First-principles data

tetragonal CuPd4Sr2Sb3 (P-4m2), neutral Pd vacancy, Wyckoff position 2g (0, 0.5, 0.62), Pd-rich limit | r2SCAN | unrelaxed formation energy: 1.49 eV | change of net moment: 0.0 μB
rhombohedral Zn2Rh7La3 (R-3m), neutral La vacancy, Wyckoff position 6c at (0, 0, 0.14), La-rich limit | r2SCAN | unrelaxed formation energy: 4.13 eV | change of net moment: 0.0 μB
hexagonal Sn3Zr5O (P63/mcm), neutral Sn vacancy, Sn-rich regime | r2SCAN | unrelaxed formation energy: 3.73 eV | change of net moment: 0.0 μB
stannite Cu2ZnSiTe4 (I-42m), neutral Te vacancy, Te-rich | r2SCAN+rVV10 | unrelaxed formation energy: 3.50 eV | change of net moment: 0.0 μB
tetragonal InPd5As (P4/mmm), neutral Pd vacancy, 4i, frac. coords. 0 0.5 0.29, μ_Pd at the Pd-rich limit | r2SCAN | unrelaxed formation energy: 1.31 eV | change of net moment: 0.0 μB
A15 IrV3, neutral vanadium vacancy, V-rich regime | r2SCAN | unrelaxed formation energy: 3.50 eV | change of net moment: 0.0 μB
orthorhombic Sc2TeSe2 (Immm), neutral Sc vacancy, Sc-rich regime | r2SCAN+rVV10 | unrelaxed formation energy: 6.70 eV
cubic Fe13Ge3 (Pm-3m), neutral Ge vacancy, Ge-rich regime | r2SCAN (remark: ends as Fe on Ge's site beside a vacancy of Fe) | unrelaxed formation energy: 2.57 eV | change of net moment: 1.1 μB